Simulation summary

monoclinic NiCo$_2$RuSi$_8$ (C2/m), at 6 GPa by GGA-PBE → calculated bandgap 0.0 eV
cubic WO$_3$, +0.75% biaxial strain in the (110) plane by SevenNet-0 (machine-learned potential) → energy relative to the unstrained structure 1.987 meV atom⁻¹, average in-plane stress (σ$_{xx}$ + σ$_{yy}$)/2 (tensile > 0) 2.921 GPa
rhombohedral SnPbTe$_2$ (R$\bar{3}$m) by HSE06 → calculated bandgap 0.6 eV
orthorhombic Al$_{11}$RhTa$_4$ (C222) by LAK → calculated bandgap 0.0 eV
tetragonal NbZrHf$_2$O$_8$ (P$\bar{4}$m2) by SevenNet-l3i5 (machine-learned potential) → average volume per atom 11 Å³/atom
tetragonal RuMo (P4/mmm) by GGA-PBEsol → N(E) within ~0.2 eV of E$_F$ 1.042 states/eV per atom, average Fermi velocity 6.120 10⁵ m/s, isotropic shear modulus μ (Hill approximation) 134.0 GPa, Young's modulus (Voigt–Reuss–Hill average) 350.9 GPa, elastic stiffness c11 543.3 GPa, elastic stiffness c12 127.7 GPa
orthorhombic TaAlS$_4$ (Cmmm), +2% uniaxial strain along [100] by GGA-PBEsol → largest S–ligand distance in the first coordination shell 2.532 Å, average lateral strain -0.272 %
rhombohedral NiPt$_2$CoSi$_2$ (R3m), at 6 GPa by GGA-PBEsol → average volume per atom 14 Å³/atom
cubic AlNiRu$_2$ (Fm$\bar{3}$m) by GGA-PBEsol → formation energy -0.2 eV atom⁻¹
rock-salt PbSe by PET-OMat-S (machine-learned potential) (remark: doubtful: it includes the strain energy of another functional's geometry) → formation energy -0.6 eV atom⁻¹ [experimental value: formation enthalpy = -99.997 kJ/mol]
HfMo (P-6m2) by LAK (remark: doubtful: it includes the strain energy of another functional's geometry) → formation energy 0.4 eV atom⁻¹
rhombohedral VTi$_3$O$_6$ (R3) by MACE-MPA-0 (machine-learned potential) → isotropic shear modulus μ (Hill approximation) 57.42 GPa, Young's modulus (Voigt–Reuss–Hill average) 157.6 GPa, elastic stiffness c11 275.8 GPa, elastic stiffness c12 167.5 GPa, elastic stiffness c13 173.0 GPa, elastic stiffness c33 278.7 GPa